Computed values

Q: What does TASK give for an O vacancy in the interfacial region of orthorhombic Hf0.5Zr0.5O2(100) on amorphous SiO2 (o-Hf0.5Zr0.5O2, 0.4 Å from interface 2, 1×Hf + 1×Zr coordination) (remark: one site in one model; a metastable level in HSE06; the same calculation in HSE06 missed its lab check)?
A: The thermodynamic transition level (+2/+1) with respect to the valence band maximum of orthorhombic Hf0.5Zr0.5O2 is 4.17 eV and the thermodynamic transition level (+1/0) with respect to the valence band maximum of orthorhombic Hf0.5Zr0.5O2 is 4.06 eV.